formula & symmetry & case & method & result \\
\hline
CoRuAu2 & No. 119 & - & r²SCAN & near-Fermi-level density of states (DOS, window half-width ≈ 0.2 eV) 0.633 states/eV per atom; average vF 3.734 10⁵ m/s; near-EF spin polarization -61.24 %; maximum local spin moment 2.205 μB \\
CoGaGe & No. 216 & - & HSE & near-Fermi-level density of states (DOS, window half-width ≈ 0.2 eV) 0.450 states/eV per atom; average vF 8.542 10⁵ m/s; Voigt–Reuss–Hill shear modulus 44.39 GPa; Hill-averaged Young's modulus 120.7 GPa; second-order elastic constant C11 196.5 GPa; second-order elastic constant C12 117.4 GPa \\
La2PdCuGe2 & No. 187 & +0.8% uniaxial strain along [1-100] & r²SCAN & near-Fermi-level density of states (DOS, window half-width ≈ 0.2 eV) 0.513 states/eV per atom; strain energy 0.550 meV atom⁻¹; uniaxial stress (tension positive) 0.869 GPa \\
WV2S5Te & No. 8 & on the lattice of WMo2S5Te & HSE06+D3(BJ) & near-Fermi-level density of states (DOS, window half-width ≈ 0.2 eV) 0.147 states/eV per atom; near-EF spin polarization -59.02 %; maximum local spin moment 1.052 μB \\
ordered Ba0.5Sr0.5PdGaSn2 & No. 38 & - & r2SCAN+rVV10 & near-Fermi-level density of states (DOS, window half-width ≈ 0.2 eV) 0.347 states/eV per atom \\
CaZn & No. 221 & - & HSE12s & near-Fermi-level density of states (DOS, window half-width ≈ 0.2 eV) 0.630 states/eV per atom; average vF 7.308 10⁵ m/s \\
hcp Cd & - & - & DFT-LDA & near-Fermi-level density of states (DOS, window half-width ≈ 0.2 eV) 0.227 states/eV per atom; average vF 14.02 10⁵ m/s; unscreened plasma energy averaged over polarisation directions 7.948 eV; in-plane Drude plasma frequency 7.872 eV; c-axis Drude plasma frequency 8.098 eV; product of resistivity and electron mean free path, averaged over directions 11.91 10⁻¹⁶ Ω m² \\
ZrCoNiSi2 & No. 119 & +1% uniaxial strain along [001] & OFR2 & near-Fermi-level density of states (DOS, window half-width ≈ 0.2 eV) 0.522 states/eV per atom; near-EF spin polarization 12.91 %; maximum local spin moment 0.621 μB; strain energy 0.875 meV atom⁻¹; uniaxial stress (tension positive) 2.170 GPa \\
MgAgAs & No. 129 & - & r2SCAN+rVV10 & near-Fermi-level density of states (DOS, window half-width ≈ 0.2 eV) 0.037 states/eV per atom \\
ZrAs & No. 194 & started as NiAs type & GGA-PBEsol & near-Fermi-level density of states (DOS, window half-width ≈ 0.2 eV) 0.605 states/eV per atom; average vF 4.199 10⁵ m/s; unscreened plasma energy averaged over polarisation directions 3.800 eV; in-plane Drude plasma frequency 3.443 eV; c-axis Drude plasma frequency 4.430 eV; product of resistivity and electron mean free path, averaged over directions 15.27 10⁻¹⁶ Ω m² \\
TiPd5Si4 & No. 123 & on the lattice of TiRu5Si4 & GGA-PBEsol & near-Fermi-level density of states (DOS, window half-width ≈ 0.2 eV) 0.540 states/eV per atom; near-EF spin polarization 2.02 %; maximum local spin moment 0.331 μB \\
VRu2Zn & No. 123 & -1% uniaxial strain along [110] & GGA-PBEsol & near-Fermi-level density of states (DOS, window half-width ≈ 0.2 eV) 0.675 states/eV per atom; average vF 3.556 10⁵ m/s; strain energy 1.174 meV atom⁻¹; uniaxial stress (tension positive) -2.902 GPa \\
diamond cubic Sn & - & -1.2% biaxial strain in the (001) plane & DFT-LDA & near-Fermi-level density of states (DOS, window half-width ≈ 0.2 eV) 0.062 states/eV per atom; strain energy 1.991 meV atom⁻¹; mean biaxial stress (tension positive) -0.798 GPa \\
SrPbFeBiO6 & No. 216 & on the lattice of SrPbFeNbO6 & OFR2 & near-Fermi-level density of states (DOS, window half-width ≈ 0.2 eV) 0.323 states/eV per atom; near-EF spin polarization -85.54 %; maximum local spin moment 2.376 μB \\
Sc4GeSe2P & P2/m & - & HSE & near-Fermi-level density of states (DOS, window half-width ≈ 0.2 eV) 0.226 states/eV per atom \\
Al5N2As3 & No. 44 & - & PBEsol+D3(BJ) & near-Fermi-level density of states (DOS, window half-width ≈ 0.2 eV) 0.053 states/eV per atom \\